Calculations on a Zn atom (bonded to 3 O and 1 H; to 4 O without the defect; 1.98 Å from the defect) at an O vacancy holding one H (charge +1; as H on metal; the missing O was bonded to 2 Ga and 1 Zn; nearest metals Ga at 1.8 Å, Zn at 2.0 Å, Ga at 2.7 Å, Zn at 3.1 Å and Zn at 3.6 Å) in reduced-density amorphous InGaZnO4 (ρ = 5.24 g cm⁻³) with LAK on r2SCAN geometries (remark: such values missed their lab check; a learned potential made the glass) yield a ⁶⁷Zn NMR quadrupolar coupling parameter C_Q of 36.8 MHz.